First-principles data

formula  symmetry  method  G-modulus [GPa]  Young's modulus [GPa]
cesium copper tin sulfide (Cs5Cu3Sn2S8)  P1  r²SCAN+rVV10  7  17
CdGaAlSiP4  I-4  r2SCAN meta-GGA  48  121
niobium palladium selenide (Nb2PdSe6)  C2/m  r²SCAN+rVV10  22  56
LaAsS  Pnma  r²SCAN+rVV10  46  115
erbium manganese silicide (ErMn2Si2)  I4/mmm  r2SCAN meta-GGA  90  219
hafnium zirconium carbide (HfZrC)  R3m  r2SCAN meta-GGA  65  168
In2SbSe2  R-3m  r²SCAN+rVV10  14  36
titanium oxide (Ti12O23)  C2/m  DFT (PBEsol)  64  172
CuHg2Be2InTe6  C2  r²SCAN+rVV10  23  61
PbSO3F4  P213  r2SCAN meta-GGA  4  10
cesium zirconium selenide (CsZr3Se6)  P-31m  r2SCAN meta-GGA  13  33
iron hafnium nitride (FeHfN2)  P3m1  r2SCAN meta-GGA  95  247
lanthanum hafnium iridium oxide (La4HfIr3O14)  R-3m  r2SCAN meta-GGA  79  209
intermetallic Ba4IrPb12  Im-3m  r2SCAN meta-GGA  20  51
Rb3Er2SbS6  C2/m  r2SCAN meta-GGA  28  71
intermetallic TiV2Mn2Co  P-3m1  r2SCAN meta-GGA  102  248